Simulation summary

Formula, Space group, System, Method, Remark, Result
monoclinic Cs4AuHCl2, "P2/m, monoclinic", "O at the Cl position (site 1 of 2), substituted fraction x = 1/8", r²SCAN, -, total magnetic moment per cell 1 μB; largest local spin magnetic moment μ_spin 0.942 μB
cubic BaZrO3, Pm-3m, "Cr substituting for Zr, 1 in 8", r2SCAN+rVV10, -, total magnetic moment per cell 2 μB; largest local spin magnetic moment μ_spin 1.939 μB
tetragonal KAlSiO4, "I-4, tetragonal", "neutral native Si interstitial, 28-atom host supercell", GGA-PBEsol, -, total magnetic moment per cell 2 μB; largest local spin magnetic moment μ_spin 0.520 μB
trigonal In2PSb, "P3m1, trigonal", "neutral In monovacancy (site 5 of 6), 36-atom host supercell", GGA-PBEsol, doubtful, total magnetic moment per cell 0.200 μB; largest local spin magnetic moment μ_spin 0.014 μB
monoclinic In2AlP2As, "Cm, monoclinic", "neutral Al monovacancy (next to 1 As and 3 P), 36-atom host supercell", revTPSS, "doubtful: the moment doesn't fit the electron count, so bands are partly filled on this k-mesh", total magnetic moment per cell 0.605 μB; largest local spin magnetic moment μ_spin 0.099 μB
double perovskite Sr2InSbO6, -, "neutral In monovacancy, 40-atom host supercell", r²SCAN, -, total magnetic moment per cell 3 μB; largest local spin magnetic moment μ_spin 0.491 μB
orthorhombic CuBiHfS4, "Imma, orthorhombic", "Ta at the Hf position, substituted fraction x = 1/4", GGA-PBEsol, doubtful, total magnetic moment per cell 0.103 μB; largest local spin magnetic moment μ_spin 0.044 μB
hexagonal Bi2Si3O9, "P63/m, hexagonal", "Sr at the Bi position, substituted fraction x = 1/4", MN15-L, -, total magnetic moment per cell 1 μB; largest local spin magnetic moment μ_spin 0.280 μB
monoclinic Cs2TeO2F4, "C2/m, monoclinic", "Cl at the O position, substituted fraction x = 1/8", TASK, -, total magnetic moment per cell 1 μB; largest local spin magnetic moment μ_spin 0.270 μB
triclinic H2InAsO5, "P-1, triclinic", "Si at the As position, substituted fraction x = 1/4", r²SCAN, -, total magnetic moment per cell 1 μB; largest local spin magnetic moment μ_spin 0.568 μB
orthorhombic Rb2RhCo2S4, "Fmmm, orthorhombic", "Ir at the Co position, substituted fraction x = 1/8", r2SCAN+rVV10, -, total magnetic moment per cell 12 μB; largest local spin magnetic moment μ_spin 1.253 μB
monoclinic Cd5ZnS6, "Pm, monoclinic", "neutral Cd monovacancy (site 5 of 5), 24-atom host supercell", r²SCAN, "doubtful: the moment doesn't fit the electron count, so bands are partly filled on this k-mesh", total magnetic moment per cell 1.859 μB; largest local spin magnetic moment μ_spin 0.349 μB
chalcopyrite silver aluminum sulfide, -, "neutral Al monovacancy, 40-atom host supercell", GGA-PBEsol, doubtful, total magnetic moment per cell 0.493 μB; largest local spin magnetic moment μ_spin 0.036 μB
rhombohedral In4GaAlN6, "R3, rhombohedral", "neutral In monovacancy (site 2 of 2), 24-atom host supercell", r²SCAN, -, total magnetic moment per cell 3 μB; largest local spin magnetic moment μ_spin 0.658 μB
FeCoNiAl, F-43m, "neutral Co-on-Al antisite, 32-atom cell", GGA-PBEsol, doubtful, total magnetic moment per cell 37.27 μB
trigonal Hf3CrAl2C2, "P3m1, trigonal", "neutral interstitial N atom, 32-atom host supercell", HISS, -, total magnetic moment per cell 8.266 μB; largest local spin magnetic moment μ_spin 2.521 μB
Sr2SnO4, P42/ncm, "Ge substituting for O (site 1 of 3), 1 in 16", r²SCAN, "doubtful: the moment doesn't fit the electron count, so bands are partly filled on this k-mesh", total magnetic moment per cell 1.125 μB; largest local spin magnetic moment μ_spin 0.428 μB
SrAg6F8, R-3, "O substituting for F (7-fold site), 1 in 24", r²SCAN, -, total magnetic moment per cell 1 μB; largest local spin magnetic moment μ_spin 0.318 μB
tetragonal Fe3Ni, "I4/mmm, tetragonal", "Co at the Ni position, substituted fraction x = 1/9", GGA-PBEsol, -, total magnetic moment per cell 69.77 μB; largest local spin magnetic moment μ_spin 2.513 μB
tetragonal magnesium selenate, "I-4, tetragonal", "N at the O position, substituted fraction x = 1/16", r²SCAN, -, total magnetic moment per cell 1 μB; largest local spin magnetic moment μ_spin 0.636 μB
monoclinic Cd3HgS3Se, "Cm, monoclinic", "Au at the Hg position, substituted fraction x = 1/4", r2SCAN+D3(BJ), "doubtful: the moment doesn't fit the electron count, so bands are partly filled on this k-mesh", total magnetic moment per cell 0.773 μB; largest local spin magnetic moment μ_spin 0.191 μB
Pu2O2S, P-3m1, "P substituting for S, 1 in 6", GGA-PBEsol, -, total magnetic moment per cell 59 μB; largest local spin magnetic moment μ_spin 4.181 μB
molybdenum ditelluride, -, "Al at the Mo position in a sheet, with 6.25% aluminum", GGA-PBEsol, -, total magnetic moment per cell 3 μB; largest local spin magnetic moment μ_spin 0.321 μB
Sc6WO12, R-3, "Na substituting for Sc, 16.7% Na", optB88-vdW, -, total magnetic moment per cell 2 μB; largest local spin magnetic moment μ_spin 0.658 μB
rhombohedral Ba4NiO6, "R-3c, rhombohedral", "neutral interstitial Li atom, 44-atom host supercell", r2SCAN+rVV10, -, total magnetic moment per cell 1 μB; largest local spin magnetic moment μ_spin 0.818 μB
zircon-type ZrSiO4, -, "vanadium at the Si position, substituted fraction x = 1/8", MVS, -, total magnetic moment per cell 0.998 μB; largest local spin magnetic moment μ_spin 0.851 μB
SiO2, P21/c, "B substituting for Si (site 3 of 4), 1 in 16", GGA-PBEsol, -, total magnetic moment per cell 1 μB; largest local spin magnetic moment μ_spin 0.202 μB
tetragonal Rb2LaNb2O7Cl, "P4/mmm, tetragonal", "N at the O position (6-fold site), with 14.3% nitrogen", r²SCAN, -, total magnetic moment per cell 1 μB
double perovskite strontium aluminum tantalate, -, "Bi at the Sr position, substituted fraction x = 1/8", optB88-vdW, -, total magnetic moment per cell 1 μB; largest local spin magnetic moment μ_spin 0.546 μB
triclinic CsH2N, "P1, triclinic", "neutral Cs monovacancy, 52-atom host supercell", SCAN+rVV10, -, total magnetic moment per cell 1 μB; largest local spin magnetic moment μ_spin 0.121 μB
Co3N, P6322, "Fe substituting for Co, 1 in 18", HSEsol, -, total magnetic moment per cell 27 μB; largest local spin magnetic moment μ_spin 3.023 μB
monoclinic In5GaP3As3, "Pm, monoclinic", "Cd at the In position (site 2 of 5), substituted fraction x = 1/10", HSE06, doubtful, total magnetic moment per cell 0.000 μB; largest local spin magnetic moment μ_spin 0.000 μB